DFT results

| Formula | Space group | Case | Method | Isotropic ¹³C hyperfine coupling a [MHz] | Axial ¹³C hyperfine coupling b (A∥ = a + 2b) [MHz] | Net spin on the atom (in its Voronoi cell) [electrons] |
|---|---|---|---|---|---|---|
| 4H-SiC | P63mc | As on Si's site next to Cl on C's site, 4H polytype, charge +1, spin 1/2, on the hexagonal site of C and the hexagonal site of Si, about Cs symmetry, nucleus: C with 4 Si at 1.88 to 1.89 Å, 4.4 Å from the atom with the most spin | DD-PBE0 on HSE06 geometries | 22.6 | 1.36 | 0.014 |